First-principles data

According to r2SCAN+SOC, the ZrIn₂ (001) surface (I4₁/amd) (6.8 Å film) has a workfunction of 4.0 eV.
At the optB86b-vdW level, neutral antisite Ge on the Ag sublattice (site 1 of 2) in Ag₂GaGeTe₄ (I-4) (32-atom cell) shows a DOS within ~0.4 eV of E_F of 0.333 states/eV per atom.
At the HISS level, the (110) facet of cesium borohydride (CsBH₄) (F-43m) (12.8 Å film) shows a theoretical lowest direct bandgap of 6.770 eV.
At the r²SCAN level, a neutral Rh vacancy in Mg3RhAg2 (P-3m1) (48-atom cell) shows a DOS within ~0.4 eV of E_F of 0.315 states/eV per atom.